DFT results

β-WB (Cmcm) (-0.8% uniaxial strain along [010]) was studied in LAK, where its electronic density of states near the Fermi level (within about 0.2 eV) equals 0.349 states/eV per atom and its average Fermi velocity equals 7.185 10⁵ m/s.

Within GGA-PBEsol, t-LaO$_4$V is found to have a G$_{VRH}$ of 34.82 GPa, an E$_{Hill}$ of 94.97 GPa, an elastic stiffness coefficient c$_{11}$ of 198.8 GPa, an elastic stiffness coefficient c$_{12}$ of 38.26 GPa and an elastic stiffness coefficient c$_{13}$ of 77.88 GPa.

Within r²SCAN, NaLiZnS$_2$ (sodium lithium zinc sulfide) (P3m1) is found to have a m$_e$* of 0.23 m_0.

Within LDA, BaPtO3 (P6_322) is found to have a calculated lowest direct band-gap energy E$_{dir}$ of 2.019 eV.

CO14 (R-3m) was studied in HSE06+D3 (remark: doubtful), where its directionally averaged hole effective mass (harmonic mean) equals 8.027 m_0.

ClF$_3$Ge (Cmc2$_1$) (under 3 GPa pressure) was studied in LDA, where its atomic volume equals 14.5 Å^3/atom.

Within LDA (VWN), CCrFe$_2$Sn (P4/mmm) is found to have an electronic density of states near the Fermi level (within about 0.2 eV) of 1.024 states/eV per atom, a spin polarization ratio near the Fermi energy of -20.20 % and a largest on-site spin moment of 1.034 μ_B.

Ge$_2$H$_4$O$_2$SSe (Pc) (under 2 GPa pressure) was studied in RS-DDH, where its calculated bandgap energy equals 3.90 eV.

Within MACE-MPA-0 (machine-learned potential), ordered Hg$_{0.25}$Mg$_{0.75}$S$_{0.5}$Te$_{0.5}$ (R3m) (remark: without LO-TO splitting) is found to have a maximum zone-center phonon frequency (no LO-TO splitting) of 336 cm⁻¹.

ScZr$_4$TiGe$_4$ (scandium zirconium titanium germanide) (P4/m) was studied in GGA-PBEsol, where its elastic stiffness coefficient c$_{33}$ equals 201.2 GPa, its elastic stiffness coefficient c$_{44}$ equals 106.8 GPa, its Voigt-Reuss-Hill Poisson ratio ν$_{VRH}$ equals 0.239, its aggregate compressional wave velocity V$_P$ equals 5.954 km/s, its polycrystalline shear wave velocity equals 3.489 km/s and its Debye temperature Θ$_D$ from the average sound velocity equals 435.6 K.

CoGeLaN (P4/nmm) was studied in MACE-MPA-0 (machine-learned potential), where its atomic volume equals 15.9 Å^3/atom.

Li2PbSnO4 (P-6m2) was studied in MACE-MPA-0 (machine-learned potential), where its B$_0$ equals 75 GPa.

RbK2P (P4/mmm) (P4/mmm-ordered, unlike-pair fraction 67%) was studied in HSE (remark: doubtful: it includes the strain energy of another functional's geometry), where its formation energy per atom equals 0.06 eV atom⁻¹.

Within r²SCAN, Ag$_2$IrBr$_6$ (silver iridium bromide) (Fm$\bar{3}$m) is found to have an electronic density of states near the Fermi level (within about 0.2 eV) of 0.702 states/eV per atom.

tetragonal beta-Bi$_2$O$_3$ (under biaxial strain of +1% in the (001) plane) was studied in WC, where its calculated lowest direct band-gap energy E$_{dir}$ equals 1.526 eV. As measured, unstrained Bi2O3 (β, tetragonal, P-421c) has a band gap of 2.58 eV.

Within r²SCAN, CrRuIr$_2$ intermetallic (P4/mmm) (remark: doubtful) is found to have a formation energy per atom of -0.16 eV atom⁻¹.